[G₀W₀@r²SCAN] Ti4SiN3 (P63/mmc): hot-electron lifetime at 2 eV (G0W0) = 3.3 fs, hot-electron inelastic mean free path at 2 eV calculated with G0W0 = 0.7 nm, hot-electron inelastic mean free path at 5 eV calculated with G0W0 = 0.3 nm, inelastic lifetime τ of 2 eV holes in the G0W0 approximation = 5.9 fs, inelastic scattering length of holes at 2 eV in the G0W0 approximation = 3.3 nm
[r2SCAN] TiNb5C6 (C2/m): electrical resistivity of a square nanowire 8 nm wide at 300 K (r2SCAN, with any SOC correction) = 33.9 uOhm cm, Drude relaxation time at 300 K (r2SCAN, with any spin-orbit correction) = 5.1 fs, ρ_ph(77 K) from Ziman's formula (r2SCAN, with any SOC correction) = 2.49 uOhm cm, ω_p (r2SCAN + SOC correction, if any) = 6.32 eV, temperature coefficient of the phonon-limited resistivity at 300 K (r2SCAN, with any spin-orbit correction) = 0.424 % per K, resistivity anisotropy ρ_max/ρ_min (r2SCAN, with any spin-orbit correction) = 1.14
[HSE06] magnesium niobate (Pnma): net magnetization = 0.0 μB per atom
[r2SCAN] eta2-CuAl (C2/m): ρ(300 K) for 8 nm × 8 nm wire from r2SCAN = 17.2 uOhm cm
[r2SCAN] cerium disilicate (P21/c): ΔE_f = -3.4 eV/atom
[r²SCAN+rVV10] Ge5Te6 (R-3m) (remark: without scattering by electrons; metallic, and in good metals electrons carry most of the heat; the lattice part leaves out scattering by electrons, so may be too high): κ_e at 300 K (Wiedemann–Franz, r2SCAN) = 6.90 W/m-K, κ_lat along the highest-conductivity axis (T = 300 K, r2SCAN+rVV10) = 2.4 W/m-K
[HSE06] magnesium tin nitride (Pna21): ΔE_f = -0.4 eV/atom
[r²SCAN+rVV10] Th4AlGe (I422), (310) surface: surface energy σ = 1.6 J/m2
[r2SCAN] Na2HgSiTe4 (I-42m): net magnetization = 0.0 μB per atom
[r²SCAN+rVV10] indium bismuthide (F-43m): net magnetization = 0.0 μB per atom
[r2SCAN] Ni2MnIrO8 (Cmmm): density ρ = 7.20 g/cm^3, ΔE vs. competing phases = 49 meV atom⁻¹, cohesive energy (E_coh) = 4.69 eV/atom, total density of states (TDOS) at E_F = 0.31 per eV per atom
[Boltzmann equation in the hybrid HSE06, with Na's mass set to 6.9] ilmenite-type sodium niobate, temperature: 300, mass of: Na, mass: 6.9: proportion of lattice thermal conductivity due to interband phonon tunnelling at 300 K (Boltzmann transport, HSE06, modified mass for one element) = 6.94 %, HSE06-BTE ratio of four-phonon to total scattering for heat-conducting modes at T = 300 K, with the mass of one atomic species altered = 6.4 %, Λ_50% of κ_L accumulation (300 K, BTE, HSE06, one element's mass changed) = 22.8 nm, HSE06 phonon BTE thermal conductivity in the a direction at 300 K with a modified mass for one atomic species = 6.98 W/m-K, lattice thermal conductivity along the b axis at 300 K from the Boltzmann transport equation in HSE06 with the atomic mass of one element changed = 6.98 W/m-K, lattice thermal conductivity along the c axis at 300 K (BTE, HSE06) with the atomic mass of one element altered = 2.74 W/m-K
[r2SCAN] Zr4Ir2N (Fd-3m): density ρ = 10.58 g/cm^3, ΔE vs. competing phases = -15 meV atom⁻¹, cohesive energy (E_coh) = 7.17 eV/atom, total density of states (TDOS) at E_F = 0.74 per eV per atom
[r²SCAN+U+rVV10] ZnMnCl4 (R-3m): ΔE_f = -1.5 eV/atom
[r2SCAN] BaAu3Cd2 (Cmcm): computed VBM–CBM gap = 0.0 eV
[HSE06, of the electrons alone, at long wavelengths] TlAg(SeO4)2 (C2/m): refractive index anisotropy (Δn) = 0.094, optical index n = 1.790
[r²SCAN+rVV10] In3Te2Se2 (C2/m): K_0 = 46 GPa
[r²SCAN+D4] Ge2Te3 (P-31m): ΔE_f = 0.0 eV/atom
[r2SCAN] germanium-I: largest eigenvalue of κ_lat (r2SCAN, phonon BTE, T = 300 K) = 62.24 W/m-K, relative increase in r²SCAN κ_lat at T = 300 K on removing phonon-isotope scattering = 13.6 %
[r2SCAN] ordered Sn0.5Ge0.5O2 (Cmmm): K_0 = 230 GPa
[r2SCAN] C5N4 (R3c), (10-11) surface: surface energy σ = 0.1 J/m2
[r2SCAN] purple plague (AuAl2): shear modulus = 45 GPa, elastic modulus (E) = 119 GPa
[r2SCAN] Cd2ZnS3 (Cmc21): largest eigenvalue of κ_lat (r2SCAN, phonon BTE, T = 300 K) = 9.04 W/m-K
[r2SCAN] Ag3In2 (P-3m1), (20-21) surface: surface energy σ = 0.8 J/m2